Calculated properties

Formula, Space group, System, Theory, Remark, Result
[Cd(C₂H₈N₂)(OH)(H₂O)₃]⁺ cation in water, -, "octahedral, singlet, ligand bound by 2 amine N; ligand, in any protonation state: ethylenediamine", ωB97M-V/SMD//B3LYP-D4 with 12 explicit outer waters, -, combined IAO charge of all outer-sphere H2O molecules 0.02 e
hydroxylated hexagonal La₂O₃(0001) surface at a coverage of 10.0 OH nm⁻², -, "C atom (in C2H6AlO; bonded to 3 H and C) of the adsorbed product of the step O-AlEt2* + H2O → O-AlEt(OH)* + C2H6 (earlier: AlEt3 monomer binds at O-H and loses Et as C2H6), θ = 0.83 nm⁻²", r2SCAN+rVV10, "one of several forms of this termination; the surface is metastable, as it has a lower form; the product may have lower forms", length of the C–H bond 1.10 angstrom; d_C-C 1.54 angstrom; height relative to the topmost heavy atom of the surface before adsorption 2.3 angstrom
Ga₂O₃ in the amorphous phase, -, "Ga atom (neighbours O at 1.86, 1.93, 1.95 and 2.04 Å; H at 1.64 Å; nearest metal Ga at 3.09 Å; 1.64 Å from the defect) at an O vacancy holding one H (charge -1; as H on metal; the missing O was bonded to 3 Ga; nearest metals Ga at 2.0 Å, Ga at 2.0 Å, Ga at 2.6 Å, Ga at 2.7 Å and Ga at 3.0 Å)", HSE06 on r2SCAN geometries, such values missed their lab check; a learned potential made the glass; metals trap two of the electrons, ⁷¹Ga QCC (C_Q) -20.0 MHz; electric field gradient asymmetry parameter 0.68
bare m-ZrO₂(-111) with adsorbed CH₃F, -, "not dissociated, surface concentration 0.75E14 cm-2", r2SCAN+rVV10, -, net atoms-in-molecules (Bader) charge on the adsorbate 0.00 e; vacuum-level change caused by the adsorbate -0.48 eV
amorphous Ga-Zn oxide (Ga:Zn = 2:1), -, "O atom (neighbours Ga at 1.84 Å (which has 4 O), Ga at 1.87 Å (4 O), Ga at 1.95 Å (5 O)), defect-free, quenched sample 4", HSE06 ΔSCF on r2SCAN geometries, not checked against measurements; a learned potential made the glass, O 1s XPS binding energy shift vs. the mean over O atoms in the defect-free film 0.23 eV
interstitial carbon near the interface of nitridated SiO₂ on 4H-polytype SiC(11-20), -, "in a-SiO₂, 5.3 Å from interface 2, bonded to 1 O + 1 Si for q = +2 and 1 O + 2 Si for q = -1", TASK, one site in one model; shallow levels aren't counted; includes a wider rearrangement of the stack, energetically favoured defect charge q throughout the energy gap of 4H-SiC 0.00 e
"HfN thermal ALD with alternating HfCl₄ and NH₃ pulses, HfCl₄ first, on HfN(100) with mixed Hf–N termination", -, "doses: 10 Pa for 2 s then 100 Pa for 10 s, with 5 s purges", a mean-field microkinetic model on optB88-vdW//rev-vdW-DF2 (worse than guessing on published processes), "this model missed its lab check; the model lacks some of a nitride's states, so a lack of growth may be false; saturation is unsure, as dense layers rebuild the surface; no growth of HfN; that may be false, as this functional puts deposition too far uphill", net Hf gain per ALD cycle at a substrate temperature of 400 °C 0.00 atoms/nm²; net N gain per ALD cycle at a substrate temperature of 400 °C 0.00 atoms/nm²
gas-phase HI activation by RuH₂(PF₃)₃ through oxidative addition to yield RuH₃I(PF₃)₃, -, -, ωB97X-D3(BJ), "a species has a lower, rearranged form", "Δ_rS(298 K, 1 bar) -169.7 J/(mol K); ZPE contribution to the enthalpy of reaction 10.7 kJ mol⁻¹"
ZrB₂, P6/mmm, "Nb on the Zr site (Nb_Zr), rich limits from the elemental reference phases or the onset of spontaneous vacancy formation, neglecting secondary compound phases", optB86b-vdW on r2SCAN geometries, not checked against measurements; may not be converged with the cell's size, heat of solution of bulk niobium at the Zr-rich limit 0.89 eV; heat of solution of bulk niobium at the B-rich limit -2.27 eV
clean Mo(110), -, "band of the rock of CH3 bonded to O (2 modes per cell) at the reacting site before the step OMe* + H* → MeOH (earlier: MeOH dissociates at a bond to H), lateral cell size 1.1 nm²", r2SCAN+rVV10, such values missed their lab check in r2SCAN+rVV10, intensity-weighted average harmonic wavenumber 1163 cm⁻¹; vibrational wavenumber in the harmonic approximation with hydrogen exchanged for deuterium 905 cm⁻¹
gas-phase addition Mo((CH3)3CN)2Cl2 + BH3 → MoH(BH2NC(CH3)3)((CH3)3CN)Cl2, -, -, PW6B95-D3(BJ)//ωB97X-D3(BJ), "not checked against measurements; a species has a lower, rearranged form", enthalpy change from reactants to products at 298 K -97.5 kJ mol⁻¹
SiH₂I adsorbed on Co/Si-terminated CoSi(100) precovered with 1.9 ethylcyclopentadienyl groups per square nanometre, -, simulation cell of 1.56 nm² in the surface plane, rev-vdW-DF2, this method missed its lab check on clean surfaces; the clean surface's cell may differ in width, ΔΔE_ads vs. clean surface (positive = weaker binding) -0.07 eV